First-principles data

compound & case & functional & remark & transition level above valence band of 4H-SiC (-1/-2) [eV] \\
\hline
vacancy on the Si sublattice near the nitrided SiO₂/4H-SiC interface on the polar faces & 3.2 Å into the 4H-SiC from interface 1, the Si face, (0001), of 4H-SiC against nitrided SiO2 & HSE & one site in one model; a metastable level; this method missed its lab check & 2.10 \\